Simulation summary

At the LAK on r2SCAN geometries level, a metal with a share of the trapped electrons at interstitial H (charge -1; with two electrons trapped on metals) in amorphous indium gallium zinc oxide with an atomic ratio of In:Ga:Zn = 4:2:3 (remark: such values missed their lab check; a learned potential made the glass; most sites may ionize in a larger cell; some sites include a lasting rearrangement of the glass; most sites are probably less stable than at charge +1) shows an absolute ⁶⁷Zn C_Q (mean of 5 sites where that metal is Zn) of 18.8 MHz, a smallest absolute ⁶⁷Zn quadrupole coupling constant C_Q among 5 sites occupied by Zn of 9.7 MHz, an unsigned ⁶⁷Zn QCC (C_Q), max. over 5 Zn sites of 28.5 MHz and a 1σ scatter of absolute ⁶⁷Zn C_Q values over 5 sites occupied by Zn of 7.3 MHz.